First-principles data

Formula & Case & Functional & Remark & Binding energy (positive if bound) relative to 2 separate atoms of interstitial F 4.7 Å into the amorphous HfO2 (Fermi level at the VBM of amorphous HfO2) [eV] & Binding energy (positive if bound) relative to 2 separate atoms of interstitial F 4.7 Å into the amorphous HfO2 (Fermi level at mid-gap of amorphous HfO2) [eV] \\
\hline
near-interfacial V_O defect containing 2 added F atoms, a-HfO2 on a-SiO2 & 2.7 Å into the a-HfO2 from interface 1 & DFT-HSE06 & one site in one model; includes a wider rearrangement of the stack; a lower structure may be missing; not checked against measurements & 4.07 & 1.83 \\